{"formula": "YbNi2Ge2", "sg": "I4/mmm, No. 139", "case": "+3% [001] uniaxial strain, lateral dimensions fixed", "xc": "PBEsol", "DOS near EF (about ±0.2 eV) [states/eV per atom]": 0.642, "E_strain [meV/atom]": 7.067, "longitudinal stress in uniaxial tension (+) or compression (−) [GPa]": 4.617}
{"formula": "Hf4ZrN4", "sg": "I4/m, No. 87", "xc": "HISS", "DOS near EF (about ±0.2 eV) [states/eV per atom]": 0.290}
{"formula": "TiFe4In", "sg": "F-43m, No. 216", "case": "biaxially strained by +0.8% in the (111) plane", "xc": "LDA", "remark": "doubtful", "DOS near EF (about ±0.2 eV) [states/eV per atom]": 0.778, "spin polarization around the Fermi energy [%]": -7.23, "maximum local spin moment [μ_B]": 1.579, "E_MAE (easy axis > 0) [meV/atom]": 0.000, "E_MCA/V (easy axis positive) [MJ/m³]": -0.003, "element-resolved orbital moment for the most magnetic element [μ_B]": 0.043}
{"formula": "CaHgGe", "sg": "P4/nmm, No. 129", "xc": "LDA", "DOS near EF (about ±0.2 eV) [states/eV per atom]": 0.287, "structural energy difference relative to the P63/mmc form [meV/atom]": 58.38}
{"formula": "K2TaBr6", "sg": "Fm-3m, No. 225", "case": "under biaxial strain of +1.5% in the (001) plane, other dimensions fixed", "xc": "LDA", "DOS near EF (about ±0.2 eV) [states/eV per atom]": 0.964}
{"formula": "Re5Fe", "sg": "Cmmm, No. 65", "case": "constrained to the Mn5Fe lattice", "xc": "r2SCAN", "remark": "doubtful: two programs disagree under PBEsol", "DOS near EF (about ±0.2 eV) [states/eV per atom]": 0.886}
{"formula": "2H-TaSe2", "xc": "r2SCAN", "DOS near EF (about ±0.2 eV) [states/eV per atom]": 0.781}
{"formula": "Ca2Zn7Al", "sg": "P-4m2, No. 115", "xc": "r2SCAN", "DOS near EF (about ±0.2 eV) [states/eV per atom]": 0.439}
{"formula": "Ti3Mo4", "sg": "I4/mmm, No. 139", "case": "at 5 gigapascals", "xc": "optB88-vdW", "DOS near EF (about ±0.2 eV) [states/eV per atom]": 1.075}
{"formula": "LiHfRh4Zn2", "sg": "P4/mmm, No. 123", "xc": "PBEsol", "DOS near EF (about ±0.2 eV) [states/eV per atom]": 0.543}
{"formula": "AuCu3", "sg": "I4/mmm", "case": "+4.5% uniaxial strain along [001]", "xc": "optB86b-vdW", "DOS near EF (about ±0.2 eV) [states/eV per atom]": 0.281, "⟨vF⟩ [10⁵ m/s]": 10.50, "E_strain [meV/atom]": 6.638, "longitudinal stress in uniaxial tension (+) or compression (−) [GPa]": 3.742}
{"formula": "Ni7Co", "sg": "R-3m, No. 166", "case": "constrained to the Mn7Co lattice", "xc": "LDA", "remark": "doubtful: a control may not isolate what it is meant to, or may not be quite as described", "DOS near EF (about ±0.2 eV) [states/eV per atom]": 2.160, "spin polarization around the Fermi energy [%]": -78.66, "maximum local spin moment [μ_B]": 1.927}
{"formula": "MnPt6In", "sg": "P4/mmm, No. 123", "case": "+5.4% [110]/[001] shear strain", "xc": "PBEsol", "DOS near EF (about ±0.2 eV) [states/eV per atom]": 0.750, "spin polarization around the Fermi energy [%]": 15.20, "maximum local spin moment [μ_B]": 3.609, "E_strain [meV/atom]": 12.93, "shear stress τ [GPa]": 5.081}
{"formula": "PtNi3Ge2", "sg": "P-6m2, No. 187", "xc": "r2SCAN", "DOS near EF (about ±0.2 eV) [states/eV per atom]": 0.590}
{"formula": "Pb2HgSnTeSe3", "sg": "Pm, No. 6", "case": "at 3 gigapascals", "xc": "PBEsol", "DOS near EF (about ±0.2 eV) [states/eV per atom]": 0.190}
{"formula": "WVS2Se2", "sg": "P-6m2, No. 187", "xc": "rMS-RPBEl", "DOS near EF (about ±0.2 eV) [states/eV per atom]": 0.277, "spin polarization around the Fermi energy [%]": -51.00, "maximum local spin moment [μ_B]": 0.971}
{"formula": "Nb2MoPt", "sg": "P4/mmm, No. 123", "xc": "rVV10", "DOS near EF (about ±0.2 eV) [states/eV per atom]": 0.922, "⟨vF⟩ [10⁵ m/s]": 3.838}
{"formula": "SnMoTe4", "case": "free-standing 2D crystal", "xc": "PBEsol", "DOS near EF (about ±0.2 eV) [states/eV per atom]": 0.680}
{"formula": "Zr3O", "sg": "P6_322, No. 182", "case": "at 10 gigapascals", "xc": "r2SCAN", "DOS near EF (about ±0.2 eV) [states/eV per atom]": 0.571}
{"formula": "Rb2NbBr2I4", "sg": "I4/mmm, No. 139", "xc": "TASK", "remark": "doubtful: a missing or small moment may come from starting with too little spin, or none", "DOS near EF (about ±0.2 eV) [states/eV per atom]": 0.616}
{"formula": "Ti2Cu2Co2ZnAl", "sg": "P-4m2, No. 115", "xc": "WC", "DOS near EF (about ±0.2 eV) [states/eV per atom]": 0.923}
{"formula": "Pd8Cu", "sg": "I4/mmm, No. 139", "xc": "PBEsol+SOC", "DOS near EF (about ±0.2 eV) [states/eV per atom]": 1.652}
{"formula": "Rb4PtAs2", "sg": "R-3m, No. 166", "case": "at 3 gigapascals", "xc": "PBEsol", "DOS near EF (about ±0.2 eV) [states/eV per atom]": 0.862}
{"formula": "Zr3Ti2VPd2", "sg": "C2", "xc": "PBEsol", "DOS near EF (about ±0.2 eV) [states/eV per atom]": 1.187}
{"formula": "fcc Cu", "case": "+3% strain applied along the [001] axis", "xc": "r2SCAN", "DOS near EF (about ±0.2 eV) [states/eV per atom]": 0.284, "⟨vF⟩ [10⁵ m/s]": 11.49, "E_strain [meV/atom]": 2.935, "longitudinal stress in uniaxial tension (+) or compression (−) [GPa]": 2.740}
{"formula": "SrAu2P2", "sg": "I4/mmm, No. 139", "case": "constrained to the SrNi2P2 lattice", "xc": "PBEsol", "DOS near EF (about ±0.2 eV) [states/eV per atom]": 0.374}
{"formula": "ScHfCoNi", "sg": "F-43m, No. 216", "case": "+3.38% [001]/[110] shear strain", "xc": "optB86b-vdW", "DOS near EF (about ±0.2 eV) [states/eV per atom]": 0.857, "⟨vF⟩ [10⁵ m/s]": 4.081}
{"formula": "Pd7Sn3", "sg": "C2/m", "case": "+3% biaxial strain in the (001) plane", "xc": "optB86b-vdW", "DOS near EF (about ±0.2 eV) [states/eV per atom]": 0.433}
{"formula": "CoNi3Sn2", "sg": "P-3m1, No. 164", "case": "under biaxial strain of -3.6% in the (0001) plane, other dimensions fixed", "xc": "HISS", "DOS near EF (about ±0.2 eV) [states/eV per atom]": 0.402}
{"formula": "Ti3Ni4", "sg": "I4/mmm", "xc": "HSE06", "DOS near EF (about ±0.2 eV) [states/eV per atom]": 0.629}
{"formula": "BaInSiF", "sg": "P4/nmm, No. 129", "xc": "LDA", "DOS near EF (about ±0.2 eV) [states/eV per atom]": 0.117}
{"formula": "PdNiSn2", "sg": "P4mm, No. 99", "case": "biaxially strained by +1.5% in the (001) plane", "xc": "PBEsol", "DOS near EF (about ±0.2 eV) [states/eV per atom]": 0.383, "⟨vF⟩ [10⁵ m/s]": 6.037, "E_strain [meV/atom]": 4.921, "mean in-plane stress σ∥ (positive = tensile) [GPa]": 2.948}